First-principles data

At the optB88-vdW//rev-vdW-DF2 level, WF$_6$* + H* -> WF$_5$* + HF* on W (110) (remark: the same calculation in rev-vdW-DF2 missed its lab check; an adsorbed state has a lower form, perhaps behind a barrier; only an estimate, as no saddle converged; further bonds break past the saddle) shows an activation barrier from the separately adsorbed reactants of 0.77 eV.